| formula | case | theory | remark | result |
|---|---|---|---|---|
| regular Si-O bond adjacent to the Si4O5N2/Si(001) interface | 1.4 Å into the amorphous Si4O5N2 from interface 1, total charge 0, reaction: among the atoms of Si-O + H2O, a step that breaks O-H and forms Si-O and O-H | HSE06 hybrid DFT | one path at one site in one model; an end point may not be fully relaxed; not checked against measurements | IS energy referenced to the separated reactants, neutral site and gas-phase H2O -0.18 eV; final-state energy on the reaction path, measured from the unreacted neutral site and isolated H2O 0.74 eV |
| oxygen vacancy near the GeO2/Ge(001) interface | 2.1 Å into the amorphous GeO2 from interface 1, total charge 0, reaction: Ge-Ge + H2O → Ge-OH + H-Ge | RPBE | one path at one site in one model; not checked against measurements | IS energy referenced to the separated reactants, neutral site and gas-phase H2O 0.70 eV; final-state energy on the reaction path, measured from the unreacted neutral site and isolated H2O 1.52 eV |
| interfacial O vacancy in the SiO2/Si(001) model 3 | 0.9 Å into the Si from interface 1, total charge 0, reaction: Si-Si + H2O → Si-OH + H-Si | RPBE | one path at one site in one model; the bonds that change differ from those named; the reactants have a lower arrangement; not checked against measurements | IS energy referenced to the separated reactants, neutral site and gas-phase H2O 0.59 eV |
| oxygen vacancy near the interface between a HfO2/SiO2 stack and Si0.75Ge0.25(001) strained to the silicon lattice | 1.2 Å into the amorphous SiO2 from interface 1, the upper (001) face of Si0.75Ge0.25 against SiO2, total charge 0, reaction: Si-Si + H2O → Si-OH + H-Si | r2SCAN meta-GGA | one path at one site in one model; may include a change elsewhere in the stack; not checked against measurements | IS energy referenced to the separated reactants, neutral site and gas-phase H2O -0.26 eV; energy of the transition state with respect to the neutral site plus free H2O 0.36 eV; final-state energy on the reaction path, measured from the unreacted neutral site and isolated H2O -2.25 eV |